DFT results

Compound; Case; Functional; d_min(Zr–H) [Å]; d_min(Zr–C) [Å]
gaseous ZrH(vinyl)3⁻; doublet, rearranged, anion of: hydridotrivinylzirconium; ωB97X-D3(BJ); 1.946; 2.191